First-principles data

crystal  system  theory  remark  ¹⁷O C_Q [MHz]
amorphous InGaZnO₄ with a low mass density of 5.53 g cm⁻³  O atom (bonded to 2 In and 2 Zn at 2.02 to 2.22 Å), defect-free, quenched sample 6  LAK on r2SCAN geometries  such values missed their lab check; a learned potential made the glass  1.33